{"formula": "NiPt2Fe", "sg": "P4/mmm", "case": "vanadium incorporated on the Ni sublattice, 1-in-8 replacement", "xc": "DFT-PBEsol", "remark": "doubtful", "substitution energy [eV]": -1.1}